DFT results

At the DFT (r2SCAN) level, InAlN2 in Pmc21 shows an average electron effective mass of 0.20 mₑ. At the DFT (PBEsol) level, NaVBr6 in No. 216 shows a volume of 30.8 Å³ per atom. According to PBEsol+D3, ZnAs2Te in No. 160 has an E_f of -0.06 eV/atom. At the DFT-LDA level, ZrIr3Ge2Si2 in No. 6 shows an electronic density of states near the Fermi level (within about 0.2 eV) of 0.482 states/eV per atom. At the DFT (r2SCAN) level, Mn6ZnSnN2 in No. 123 (+3% uniaxial strain along [100]) shows a total magnetic moment per atom of 2.08 μB/atom. According to hybrid DFT (HSE06), In6NSb2PAs2 in Cm (-1.2% biaxial strain in the (001) plane) has a volume of 27.0 Å³ per atom. According to DFT (r2SCAN), fluorite-type plumbic oxide (at 3 GPa) has a lattice parameter a of 5.299 Å, a D_calc of 10.68 g cm⁻³, a mean nearest-neighbour (NN) spacing of 2.294 Å, a shortest O nearest-neighbour distance of 2.294 Å, a d_max from O to its first coordination shell of 2.294 Å and a relative volume change of -1.748 %. In the lab, PbO2 (fluorite, Fm-3m) at ambient pressure shows a = 5.349 Å. In the lab, PbO2 (plattnerite (tetragonal), P42/mnm) at ambient pressure shows a density of 9.4 g/cm³. According to HSE06+D3, PbH4 in No. 15 (at 2 GPa) has a computed lowest direct bandgap of 4.978 eV. According to DFT (r2SCAN), PdPt3In4 in No. 229 has a lattice parameter a of 6.557 Å, a D_calc of 13.56 g cm⁻³, a mean nearest-neighbour (NN) spacing of 2.839 Å, a shortest In nearest-neighbour distance of 2.839 Å and a d_max from In to its first coordination shell of 2.839 Å. At the r²SCAN+D3(BJ) level, TiZr2Se3Te2S in No. 8 shows an electronic density of states near the Fermi level (within about 0.2 eV) of 0.201 states/eV per atom. According to MACE-MPA-0 (machine-learned potential), In4GaB2Sb7 in No. 44 has a G_Hill of 18.44 GPa, a Young's modulus (Voigt–Reuss–Hill average) of 49.07 GPa, a Poisson's ratio ν_H in the Hill approximation of 0.331, a Vickers hardness H_V from an empirical formula of 2.784 GPa, a polycrystalline longitudinal sound velocity of 3.590 km/s and a transverse acoustic velocity v_T in polycrystalline form of 1.806 km/s. At the hybrid DFT (HSE06) level, Zr3PbC in Cmcm (remark: doubtful: it includes the strain energy of another functional's geometry) shows an E_f of -0.71 eV/atom.